Calculated properties

gallium antimonate [No. 1] by PET-MAD-S 1.6+D3(BJ) (machine-learned potential) -> bulk modulus 151 GPa
Hf₃Ta₅N₈ [No. 38] by MACE-MPA-0 (machine-learned potential) -> bulk modulus 327 GPa
FeSCl₇ [No. 1] by PET-OMat-S+D3(BJ) (machine-learned potential) -> bulk modulus 11 GPa
Ti₃Sn [No. 221] by r2SCAN -> bulk modulus 121 GPa
AgMnAuAsTe₄ [No. 82] by PET-OMat-S (machine-learned potential) -> bulk modulus 40 GPa
CsMg4SbBi2 [P4/mmm] by HSE06 -> bulk modulus 21 GPa
Ti₂Au₂C [No. 166] by HSE06 -> bulk modulus 156 GPa
Rb₃MnCl₅ [No. 140] by PBEsol -> bulk modulus 14 GPa